Simulation summary

* sodium bismuthide (space group P-3c1), (10-11)-oriented surface, film 10.3 angstroms in thickness: r²SCAN+D4 electron affinity 3.00 eV
* sigma-nickel pyrophosphate (space group P2<sub>1</sub>/c), (0 1 0)-oriented surface, film 9.8 angstroms in thickness: HISS (remark: not the ground state) electron affinity 3.30 eV
* Ag2HfCl6, Zn substituting for Ag in a sheet, 1 in 8: BEEF-vdW electron affinity 4.56 eV
* Hf<sub>2</sub>S<sub>3</sub>Se, two-dimensional (2D) nanosheet: hybrid DFT (HSE06) electron affinity 5.00 eV